Calculated properties

Q: What does r2SCAN meta-GGA give for hexagonal Sc<sub>2</sub>CSb(10-11) (P6<sub>3</sub>/mmc, No. 194)?
A: The surface energy is 1.19 J/m2.

Q: What does r2SCAN meta-GGA give for tetragonal LiLaAuGe<sub>2</sub> (I-4m2, No. 119)?
A: The density is 8.09 g cm⁻³, the E<sub>hull</sub> (compound itself excluded from the hull) is -40 meV atom⁻¹, the cohesive energy per atom is 4.12 eV per atom and the Fermi-level density of states is 0.26 per eV per atom.

Task: estimate the HSE06 hybrid DFT result for tetragonal Ba<sub>2</sub>MgN<sub>2</sub> (I4/mmm, No. 139).
Answer: computed lowest direct bandgap 0.53 eV and computed fundamental gap including spin–orbit effects 0.46 eV

Q: What does HSE06 hybrid DFT give for tetragonal Al<sub>2</sub>GeSe (I-42d, No. 122)?
A: The computed VBM–CBM gap is 1.80 eV.

Task: estimate the r2SCAN meta-GGA result for filled β-Mn-type Mo<sub>3</sub>Pt<sub>2</sub>N.
Answer: shear modulus G 141 GPa and Young's modulus E 369 GPa

Task: estimate the RPA, on RPBE's structures result for hexagonal Nb<sub>3</sub>GaC<sub>2</sub>(0001) (P6<sub>3</sub>/mmc, No. 194).
Answer: RPA adsorption energy of CO -2.13 eV

Q: What does GW (G0W0 from r²SCAN) give for corundum-type Mg<sub>4</sub>Ta<sub>2</sub>O<sub>9</sub> (start: r²SCAN)?
A: The computed VBM–CBM gap is 7.00 eV.

Q: What does r²SCAN+rVV10 give for Mn2NbS6 (C2/m)?
A: The shear modulus G is 20 GPa and the Young's modulus E is 51 GPa.

Q: What does r2SCAN meta-GGA give for orthorhombic Ti<sub>2</sub>MoGe<sub>6</sub>(021) (C222, No. 21)?
A: The surface energy is 1.37 J/m2.

Q: What does r2SCAN meta-GGA give for Heusler Ni<sub>2</sub>TaAl(211) (nonmagnetic calculation)?
A: The workfunction is 4.23 eV.

Q: What does HSE06 hybrid DFT give for triclinic AgCd<sub>3</sub>(H<sub>2</sub>PO<sub>3</sub>)<sub>8</sub>·4H<sub>2</sub>O (P1, No. 1)?
A: The computed VBM–CBM gap is 2.52 eV.

Q: What does r2SCAN meta-GGA give for monoclinic NiFeV<sub>4</sub>O<sub>12</sub> (C2, No. 5)?
A: The magnetic moment per atom is 0.33 μ_B/atom.